At the LDA level, perovskite SrTiO3 with 2 Ba for Sr in 8 formula units (one quasi-random cell, stress-free) (remark: not checked against measurements) shows a total energy relative to the perovskite end members (0.75 SrTiO3 + 0.25 BaTiO3) of 14.8 meV per formula unit.